Formula & Symmetry & Functional & Largest atomic moment [μB] & Magnetisation [T] & Lead of parallel spins over the best other order [meV per magnetic atom] \\
\hline
Na$_{11}$Ni$_{5}$O$_{16}$ & No. 8 & r2SCAN+U & 0.76 & 0.04 & 1 \\